Simulation summary

* Ca2CuH6 (space group I4/mmm): linear response in PBEsol electron-phonon coupling constant λ 0.50
* In2(BF4)F (space group P-1): r²SCAN volume per atom 17 Å³/atom
* LaOsH9 (space group P-6m2): r²SCAN formation energy from the elements -0.2 eV atom⁻¹
* CaAu (space group No. 63): r2SCAN+rVV10 volume per atom 25 Å³/atom
* PtAlSi (space group No. 62): r2SCAN, from the optical spectrum conduction-electron plasma energy 5.86 eV
* HoAuCd (space group No. 189): r²SCAN formation energy from the elements -0.7 eV atom⁻¹
* K2NbO3(OH) (space group Pc): r²SCAN (remark: without LO-TO splitting) top zone-centre optical mode 3762 cm^-1
* zinc phosphorus triselenide (space group No. 162): r2SCAN+rVV10 mean in-plane effective mass of holes mh* 0.42 m₀
* Ba2TaN3 (space group No. 15): r2SCAN+rVV10 volume per atom 20 Å³/atom
* calcium dichloride (space group No. 12): HSE calculated electronic band gap 6.8 eV [measured: CaCl2 (Pnnm): band gap = 10.5 eV (single crystal, XPS and quantum yield)]
* HgPb5Bi2 (space group No. 139): PBEsol, at 300 K with vibrations vibrationally corrected PBEsol equilibrium volume at 300 K 30.29 Å³/atom
* LiZrIn2 (space group No. 123): r²SCAN volume per atom 20 Å³/atom
* HgZn4Te5 (space group I-4), temperature: 300, bands: hse06, carriers: electrons, doping: 19: AMSET (r2SCAN's bands fitted to HSE06's, with spin-orbit coupling) AMSET thermopower at n = 10¹⁹ cm⁻³ and T = 300 K -79 μV/K
* ordered In0.5Ga1.5O3 (space group No. 8): r2SCAN, of the electrons alone n_max − n_min 0.041, refractive index n 1.962
* LiSbSe2 (space group No. 227): r²SCAN magnetic moment 0.0 μB/atom
* potassium lutetium sulfide (space group No. 166): r²SCAN formation energy from the elements -2.1 eV atom⁻¹
* KBi2SbO6 (space group No. 146): r²SCAN magnetic moment 0.0 μB/atom
* ScHfN2 (space group No. 166): GGA-PBEsol volume per atom 11 Å³/atom
* NaTl(BH4)2 (space group No. 166): r²SCAN formation energy from the elements -0.2 eV atom⁻¹
* SrSn2Cl6 (space group No. 62): r2SCAN+rVV10 volume per atom 25 Å³/atom
* MgRh2H2 (space group I4/mmm): r²SCAN ρ_calc 8.01 g/cm^3, energy relative to competing phases 133 meV/atom, cohesion energy 3.64 eV atom⁻¹, total DOS at the Fermi energy 0.41 per eV per atom
* LiPS4 (space group C2/m): r2SCAN+rVV10 formation energy from the elements -0.5 eV atom⁻¹
* quartz-type boron orthophosphate: r²SCAN ρ_calc 3.06 g/cm^3, energy relative to competing phases 27 meV/atom, cohesion energy 5.94 eV atom⁻¹ [measured: density = 3.05 g/cm³ (quartz type, sink-float)]
* ordered LiI0.4Br0.6 (space group No. 139): r2SCAN+D4 calculated minimum direct band gap 5.19 eV
* vacancy-ordered double perovskite cesium hexachlorostannate(IV): r2SCAN+rVV10 ρ_calc 3.65 g/cm^3, energy relative to competing phases -95 meV/atom, cohesion energy 3.32 eV atom⁻¹
* Ti3B4 (space group No. 71): r2SCAN with the coupling to phonons Sommerfeld constant γ from r2SCAN 5.97 mJ/(mol K²)
* α-titanium nitride bromide: HSE06+D3 formation energy from the elements -1.5 eV atom⁻¹
* Rh2BeZn (space group No. 123): r²SCAN magnetic moment 0.0 μB/atom
* K3OCl (space group Pm-3m): HSE magnetic moment 0.0 μB/atom
* RbZnAs (space group No. 129): r2SCAN+rVV10 magnetic moment 0.0 μB/atom
* RbSnF3 (space group R3m): r²SCAN formation energy from the elements -2.6 eV atom⁻¹
* NaAuTe (space group No. 194): r2SCAN+rVV10 plasmonic figure of merit −ε′/ε″ at 633 nm 0.00, reflectance at 633 nm 27 %, light transmittance τv of a layer of thickness 10 nm under daylight illumination 59 %, 633 nm reflectivity contrast between light polarizations 9 points, avg. imaginary dielectric constant from band-to-band transitions (800–2500 nm) 8.3, spectrally averaged (700–1350 nm) volume-normalised absorption of a small nanosphere in water 4.5 μm² per μm³